Computed values

crystal	case	method	remark	infrared band strength per cell for out-of-plane polarisation [km/mol]
hydroxylated monoclinic HfO2(-111) slab carrying 2.3 bridging and 2.3 terminal OH groups per square nanometer	band of the antisymmetric Hf-O stretch of OH bonded to two Hf (one mode per cell) at the reacting site after the step O-H* + HfI4 → O-HfI3* + HI, computational cell 1.3 nm² in area	rev-vdW-DF2	not checked against measurements; the product may have lower forms; less sure, as it couples to atoms that were held	1.2
β-Si3N4(0001) with 6.0 NH2 and 6.0 NH per nm²	band of the rock of NH2 bonded to Hf and Si (mixed with the twist of NH2 bonded to Hf and Si; one mode per cell) at the reacting site before the step N-HfCl3* + N2H4 → N-HfCl2(NHNH2)* + HCl (earlier: HfCl4 binds at N-H and loses Cl as HCl), 1.5 nm² cell	GGA-PBEsol	not checked against measurements; less sure, as it couples to atoms that were held	12